DFT results

Task: estimate the HSE06 result for F on O's site in amorphous In-Ga-Zn oxide (In:Ga:Zn = 2:1:1) (at an O site originally bonded to Zn at 1.94 Å, In at 2.12 Å, In at 2.14 Å, In at 2.19 Å) (remark: a learned potential made the glass; not checked against measurements; one site in one model).
Answer: reaction energy of filling the O vacancy (negative if favourable) (from ½F2, charge 0 when empty and +1 when filled, Fermi level at the conduction band minimum) -4.27 eV and reaction energy of filling the O vacancy (negative if favourable) (from ½F2, charge +2 when empty and +1 when filled, Fermi level at the conduction band minimum) -4.55 eV

Q: What does PBEsol ΔSCF on r2SCAN+rVV10 geometries give for a C atom (bonded to H and 2 C; C-C 1.37 to 1.41 Å) of intact adsorbed pyrrole on dried a-SiO2 with strained, exposed Si atoms and 1.4 free OH groups per nm² (coverage 0.69 per nm²) (remark: its lab check passed, but had no case like this; one small patch, and a learned potential made the glass; the surface is metastable, as it has a lower form)?
A: The core-level C 1s binding energy (from the vacuum level of the adsorbate-free surface, calibrated to one measured line) is 291.40 eV.

Q: What does HSE06//r2SCAN+rVV10 give for the reaction O(surface) + Cl2(g) → 2 Cl(surface) + 1/2 O2(g) on initially bare amorphous HfO2, after replacing 0.8 O per nm² by 2 Cl each (1.20 nm² cell) (remark: not checked against measurements; one patch of a glass that a learned potential made)?
A: The mean reaction energy (from zero up to this coverage) is -1.89 eV.

Task: estimate the optB88-vdW//rev-vdW-DF2 result for H2* dissociation to 2 H* on Rh(111) pre-covered with 13.9 H atoms/nm² (1.01 nm² cell) (remark: the same calculation in rev-vdW-DF2 missed its lab check on clean surfaces' barriers; the saddle is mainly another motion than the bond's breaking).
Answer: activation barrier from the adsorbed reactant 0.00 eV, reverse activation barrier from the separately adsorbed products 0.71 eV, energy of the transition state relative to the gas-phase reactant -0.10 eV and energy of the transition state less that on the clean surface, both relative to the gas 0.25 eV

Q: What does r2SCAN-D4//ωB97X-D3(BJ) give for dissociative ionization of gaseous HfF4(PH3) to HfF4⁺ + PH3 + 2e⁻ by electron impact (remark: not checked against measurements)?
A: The thermochemical threshold energy at 0 K is 14.13 eV.

Task: estimate the r2SCAN+rVV10 result for SiMe2(NMe2)2 adsorbed on bare RuO2(110) (coverage 0.85 per nm², intact) (remark: this method missed its lab check; the slab's magnetism is unchecked; the slab's magnetism is probably much exaggerated; at best metastable, as a reacted form is lower in r2SCAN+rVV10).
Answer: adsorption energy (negative if bound) -2.27 eV

Task: estimate the ωB97M-V//ωB97X-D3(BJ) result for the appearance of H⁺ from gaseous GeHF3 under electron impact (co-products: GeF3 + 2 e⁻) (remark: not checked against measurements).
Answer: thermochemical threshold energy at 0 K 17.02 eV

Q: What does RPBE//rev-vdW-DF2 give for an adlayer of iPr-dad on Ni(111) (1.32 nm² cell, iPr-dad: 1,4-diisopropyl-1,4-diazabutadiene) (remark: not checked against measurements)?
A: The mean adsorption energy per adsorbate (negative if bound) (0.8 per nm²) is -0.11 eV, the mean adsorption energy per adsorbate (negative if bound) (1.5 per nm²) is 0.22 eV and the mean adsorption energy per adsorbate (negative if bound) (2.3 per nm²) is 1.37 eV.

Q: What does HSE06 give for the point defect Cr_{Si} in diamond cubic elemental silicon in Fd-3m, No. 227 (charge 0, spin 1, about Td symmetry, nucleus: Si with 3 Si at 2.35 Å and 1 Cr at 2.44 Å, 2.44 Å from the atom with the most spin, mean of 4 alike) (remark: may be spin-contaminated; the isotropic part lacks core polarization)?
A: The principal ²⁹Si hyperfine value (smallest in size) is 77.4 MHz, the principal ²⁹Si hyperfine value (middle in size) is 77.4 MHz and the principal ²⁹Si hyperfine value (largest in size) is 115 MHz.

Q: What does rev-vdW-DF2 give for SiBrCl(ads) → SiBr(ads) + Cl(ads) on Si-terminated NbSi2(10-12) (remark: not checked against measurements)?
A: The reaction energy (each species adsorbed separately) is -0.91 eV.

Task: estimate the r2SCAN + T-matrix and Boltzmann transport result for the point defect H_{i} in wurtzite zinc(II) oxide in P63mc, No. 186 (charge +1, no free-carrier scattering, 1e20 defects/cm³) (remark: this method missed its lab check on dopants that give free carriers; the defect's scattering is probably a little low; rough, as an atom is too loosely held to be harmonic).
Answer: lattice thermal conductivity at 300 K (perpendicular to c) 27.3 W/(m K) and lattice thermal conductivity at 300 K (along c) 30.2 W/(m K)

Task: estimate the HSE06 result for P on Al's site in alpha-Al2O3 in R-3c (charge -1, spin 1/2, about C3 symmetry, nucleus: Al with 6 O at 1.85 to 1.99 Å, 4.62 Å from the atom with the most spin, mean of 3 alike) (remark: the isotropic part lacks core polarization).
Answer: isotropic ²⁷Al hyperfine coupling a 2.16 MHz and axial ²⁷Al hyperfine coupling b (A∥ = a + 2b) 0.36 MHz